Computed values

compound  case  method  remark  initial-state chemical shift of the O 1s binding energy from its mean in the defect-free film [eV]  O 1s binding energy shift in the initial-state approximation, relative to the same atom without the defect [eV]
amorphous oxide with a metal composition of In:Ga:Zn = 3:1:2  O atom (bonded to 1 In, 2 Ga and 1 Zn; 3.11 Å from the defect) at an O vacancy holding one H (charge -1; as H on metal; the missing O was bonded to 2 In and 1 Ga; nearest metals In at 2.0 Å, In at 2.3 Å, Ga at 2.4 Å, Ga at 3.0 Å and Zn at 3.5 Å)  DFT (r2SCAN)  not checked against measurements; a learned potential made the glass; metals trap two of the electrons, and in HSE06 such forms are almost never as stable as charge +1; without the cell's charged background, about 0.2 eV higher per unit of positive charge; with the core hole its sign may differ  -0.08  0.18
amorphous oxide with a metal composition of In:Ga:Zn = 2:3:1  O atom (bonded to 3 Ga; 2.93 Å from the defect) at interstitial H (charge -1; as H on metal; nearest metals Ga at 1.8 Å, In at 2.0 Å, Ga at 2.8 Å, Ga at 3.0 Å and Ga at 3.2 Å)  DFT (r2SCAN)  not checked against measurements; a learned potential made the glass; usually not the lowest form at this charge; without the cell's charged background, about 0.2 eV higher per unit of positive charge; with the core hole its sign may differ  -0.08  -0.04
amorphous GaZnO_x (Ga/Zn = 1/2)  O atom (bonded to 1 Ga and 3 Zn; 3.83 Å from the defect) at interstitial H (charge +1; as a hydroxyl; nearest metals Ga at 2.4 Å, Zn at 2.4 Å, Zn at 2.4 Å, Zn at 2.7 Å and Zn at 2.9 Å)  DFT (r2SCAN)  not checked against measurements; a learned potential made the glass; includes a lasting rearrangement of the glass; without the cell's charged background, about 0.2 eV higher per unit of positive charge; with the core hole its sign may differ  0.85  0.18
amorphous InGaO_x (In/Ga = 3/1)  O atom (bonded to 3 In and 1 Ga; 2.70 Å from the defect) at an O vacancy holding one H (charge -1; as H on metal; the missing O was bonded to 4 In; nearest metals Ga at 1.6 Å, In at 2.2 Å, In at 2.3 Å, In at 2.6 Å and In at 3.7 Å)  DFT (r2SCAN)  not checked against measurements; a learned potential made the glass; it may ionize in a larger cell; metals trap two of the electrons, and in HSE06 such forms are almost never as stable as charge +1; without the cell's charged background, about 0.2 eV higher per unit of positive charge; with the core hole its sign may differ  0.12  0.00
amorphous oxide with a metal composition of In:Ga:Zn = 2:1:1  O atom (bonded to 3 In and 1 Ga; 3.03 Å from the defect) at an O vacancy (charge 0; the missing O was bonded to 2 In and 1 Ga; nearest metals Ga at 1.6 Å, In at 1.7 Å, In at 2.2 Å, Zn at 3.8 Å and In at 3.9 Å)  DFT (r2SCAN)  not checked against measurements; a learned potential made the glass; with the core hole its sign may differ  0.26  0.09
amorphous oxide with a metal composition of In:Ga:Zn = 2:1:3  O atom (bonded to 4 In; 3.77 Å from the defect) at an O vacancy holding one H (charge -1; as H on metal; the missing O was bonded to 2 In and 1 Zn; nearest metals Zn at 1.8 Å, In at 2.1 Å, In at 2.3 Å, In at 3.3 Å and In at 3.4 Å)  DFT (r2SCAN)  not checked against measurements; a learned potential made the glass; metals trap two of the electrons, and in HSE06 such forms are almost never as stable as charge +1; includes a lasting rearrangement of the glass; without the cell's charged background, about 0.2 eV higher per unit of positive charge; with the core hole its sign may differ  0.04  -0.03
low-density amorphous InGaZnO₄ (4.75 g/cm³)  O atom (bonded to 2 In and 2 Zn; 3.35 Å from the defect) at interstitial H (charge -1; as a hydroxyl; nearest metals In at 2.5 Å, Zn at 2.5 Å, In at 2.8 Å, Ga at 2.9 Å and In at 3.0 Å)  DFT (r2SCAN)  not checked against measurements; a learned potential made the glass; metals trap two of the electrons, and in HSE06 such forms are almost never as stable as charge +1; without the cell's charged background, about 0.2 eV higher per unit of positive charge; with the core hole its sign may differ  0.15  -0.06
amorphous InZnO_x (In/Zn = 1/3)  O atom (bonded to 4 Zn; 3.32 Å from the defect) at interstitial H (charge -1; as H on metal; nearest metals Zn at 1.7 Å, Zn at 1.7 Å, Zn at 2.5 Å, Zn at 2.7 Å and Zn at 2.8 Å)  DFT (r2SCAN)  not checked against measurements; a learned potential made the glass; usually not the lowest form at this charge; without the cell's charged background, about 0.2 eV higher per unit of positive charge; with the core hole its sign may differ  -0.18  -0.10
amorphous oxide with a metal composition of In:Ga:Zn = 2:1:2  O atom (bonded to 1 In and 3 Ga; 2.80 Å from the defect) at an O vacancy holding one H (charge -1; as H on metal; the missing O was bonded to 1 In, 1 Ga and 1 Zn; nearest metals Ga at 1.9 Å, Zn at 1.9 Å, In at 2.2 Å, In at 3.5 Å and Ga at 3.5 Å)  DFT (r2SCAN)  not checked against measurements; a learned potential made the glass; it may ionize in a larger cell; metals trap two of the electrons, and in HSE06 such forms are almost never as stable as charge +1; without the cell's charged background, about 0.2 eV higher per unit of positive charge; with the core hole its sign may differ  0.34  -0.06
amorphous InGaO_x (In/Ga = 1/1)  O atom (bonded to 2 In and 1 Ga; to 3 In and 1 Ga without the defect; 3.80 Å from the defect) at interstitial H (charge -1; as a hydroxyl; nearest metals Ga at 2.5 Å, Ga at 2.5 Å, Ga at 2.5 Å, In at 2.5 Å and Ga at 3.1 Å)  DFT (r2SCAN)  not checked against measurements; a learned potential made the glass; metals trap two of the electrons, and in HSE06 such forms are almost never as stable as charge +1; includes a lasting rearrangement of the glass; without the cell's charged background, about 0.2 eV higher per unit of positive charge; with the core hole its sign may differ  -0.41  -0.08
amorphous oxide with a metal composition of In:Ga:Zn = 4:2:3  O atom (bonded to 2 In, 1 Ga and 1 Zn; 2.95 Å from the defect) at an O vacancy (charge 0; the missing O was bonded to 2 In and 2 Zn; nearest metals In at 2.1 Å, Zn at 2.1 Å, Zn at 2.6 Å, In at 3.2 Å and In at 3.5 Å)  DFT (r2SCAN)  not checked against measurements; a learned potential made the glass; it may ionize in a larger cell; includes a lasting rearrangement of the glass; with the core hole its sign may differ  0.38  0.30
amorphous GaZnO_x (Ga/Zn = 5/1)  O atom (bonded to 3 Ga; 3.43 Å from the defect) at interstitial H (charge -1; as a hydroxyl; nearest metals Ga at 2.3 Å, Zn at 2.8 Å, Ga at 3.0 Å, Ga at 3.1 Å and Ga at 3.1 Å)  DFT (r2SCAN)  not checked against measurements; a learned potential made the glass; metals trap two of the electrons, and in HSE06 such forms are almost never as stable as charge +1; without the cell's charged background, about 0.2 eV higher per unit of positive charge; with the core hole its sign may differ  -0.17  -0.08
amorphous oxide with a metal composition of In:Ga:Zn = 1:3:6  O atom (bonded to 4 Zn; 3.04 Å from the defect) at an O vacancy (charge 0; the missing O was bonded to 1 In, 2 Ga and 1 Zn; nearest metals Ga at 1.6 Å, Ga at 1.7 Å, Zn at 1.8 Å, In at 2.8 Å and Ga at 3.2 Å)  DFT (r2SCAN)  not checked against measurements; a learned potential made the glass; with the core hole its sign may differ  -0.04  -0.01
amorphous oxide with a metal composition of In:Ga:Zn = 1:2:1  O atom (neighbours Ga at 1.89 Å (which has 4 O), Ga at 1.92 Å (3 O), Ga at 1.98 Å (5 O); 2.08 Å from the defect) at an O vacancy holding one H (charge -1; as H on metal; the missing O was bonded to 3 Ga; nearest metals Ga at 1.4 Å, Zn at 2.0 Å, Ga at 2.3 Å, Zn at 3.0 Å and Ga at 3.2 Å)  DFT (r2SCAN)  not checked against measurements; a learned potential made the glass; metals trap two of the electrons, and in HSE06 such forms are almost never as stable as charge +1; without the cell's charged background, about 0.2 eV higher per unit of positive charge; with the core hole its sign may differ  0.44  0.65
amorphous oxide with a metal composition of In:Ga:Zn = 3:1:1  O atom (bonded to 4 In; 3.44 Å from the defect) at interstitial H (charge -1; as a hydroxyl; nearest metals In at 2.5 Å, In at 2.6 Å, In at 2.7 Å, Zn at 2.8 Å and In at 2.8 Å)  DFT (r2SCAN)  not checked against measurements; a learned potential made the glass; metals trap two of the electrons, and in HSE06 such forms are almost never as stable as charge +1; includes a lasting rearrangement of the glass; without the cell's charged background, about 0.2 eV higher per unit of positive charge; with the core hole its sign may differ  -0.04  0.17
amorphous oxide with a metal composition of In:Ga:Zn = 10:1:1  O atom (bonded to 3 In and 1 Zn; 3.94 Å from the defect) at interstitial H (charge +1; as a hydroxyl; nearest metals In at 2.5 Å, In at 2.7 Å, Zn at 2.7 Å, In at 2.9 Å and In at 3.1 Å)  DFT (r2SCAN)  not checked against measurements; a learned potential made the glass; without the cell's charged background, about 0.2 eV higher per unit of positive charge; with the core hole its sign may differ  0.49  0.11